We ran DD-RSH-CAM on Ba on Ti's site in Pb2ZrTiO6 (space group R3m) (remark: this charge state isn't settled) and found that its shortest Ba–O bond length, q = 0 is 2.45 Å, its off-centre displacement of the Ba atom at charge 0 is 0.72 Å, its shortest Ba–O bond length, q = -2 is 2.35 Å and its off-centre displacement of the Ba atom at charge -2 is 0.35 Å.